Formula; Functional; Remark; Result
SnS2 on HfS2; HSE06 with r²SCAN's spin-orbit shift; -; "theoretical energy gap of HfS2 2.007 eV; theoretical energy gap of SnS2 2.457 eV"
MoSi2N4/PtSSe van der Waals heterostructure; HSE06 with r²SCAN's spin-orbit shift; -; "theoretical energy gap of PtSSe 2.111 eV; theoretical energy gap of MoSi2N4 2.396 eV"
MoSeTe on ZrS2; HSE06 with r²SCAN's spin-orbit shift; unreliable, as it has next to no gap; "theoretical energy gap of ZrS2 1.981 eV; theoretical energy gap of MoSeTe 1.592 eV"
ZrSSe/ZrSe2 van der Waals heterostructure; HSE06 with r²SCAN's spin-orbit shift; -; "theoretical energy gap of ZrSe2 1.075 eV; theoretical energy gap of ZrSSe 1.376 eV"